PBEsol+DMFT at 600 K with no U on the anions gives Mn2O6Pt (space group Pbcn, #60) (double counting: following, bands: pbesol, kelvin: 600, wavelength: 633) a calculated paramagnetic bandgap Eg in the dynamical mean-field theory optics calculation of 1.0 eV, a DMFT reflectance at 633 nm of 34 %, an absorption coefficient at a wavelength of 633 nm from dynamical mean-field theory of 21.9 per μm, a DMFT absorption onset (α = 5 μm⁻¹) in the insulating state of 1.2 eV and a DMFT-calculated solar absorptivity of the insulator at a film thickness of 200 nm of 75 %.
r2SCAN+DMFT at 600 K with no U on the anions gives Nb2V4O9 (space group P-3c1) (double counting: following, bands: r2scan, kelvin: 600, wavelength: 633) a calculated paramagnetic bandgap Eg in the dynamical mean-field theory optics calculation of 1.6 eV and a DMFT solar absorptance of a 200 nm film of 46 %.
PBEsol+DMFT at 600 K with no U on the anions predicts that FeO6Pt3 (space group Cmmm, #65) (double counting: following, bands: pbesol, kelvin: 600, wavelength: 633) has a calculated paramagnetic bandgap Eg in the dynamical mean-field theory optics calculation of 0.5 eV, a DMFT reflectance at 633 nm of 35 %, an absorption coefficient at a wavelength of 633 nm from dynamical mean-field theory of 20.1 per μm, a DMFT absorption onset (α = 5 μm⁻¹) in the insulating state of 0.8 eV and a DMFT-calculated solar absorptivity of the insulator at a film thickness of 200 nm of 86 %.